Simulation summary

crystal & space group & functional & density of states within about 0.2 eV of the Fermi energy [states/eV per atom] \\
\hline
Hf$_2$N & Pnnm & rev-vdW-DF2 & 0.435 \\